Computed values

Formula & Symmetry & Method & Remark & Electronic thermal conductivity from the Wiedemann–Franz law at 300 K [W m⁻¹ K⁻¹] & K/μ & v$_l$ [km s⁻¹] & Transverse sound velocity [km s⁻¹] & Average sound speed v$_{avg}$ [km s⁻¹] & Θ$_D$ [K] & Minimum lattice thermal conductivity κ$_{min}$ [W m⁻¹ K⁻¹] \\
\hline
Pd$_5$InTe & P4/mmm, #123 & r2SCAN & metallic, and in good metals electrons carry most of the heat & 28 & 3.67 & 4.24 & 1.90 & 2.14 & 245 & 0.66 \\